Compound; Case; Functional; Remark; Bader charge of W (ground state) [e]; Bader charge of W (with the core hole, counting its charge) [e]
clean W(110); "surface W atom (bonded to H and 10 W, and to C of the adsorbate; level with the adsorbate-free surface's top heavy atom) beside reacted Ta(NMe2)5 (split into C8H24N4Ta (on W) and C2H6N (on W)), at a coverage of 0.88/nm²"; r²SCAN on r²SCAN+rVV10 geometries; other products may be lower; 0.05; -0.53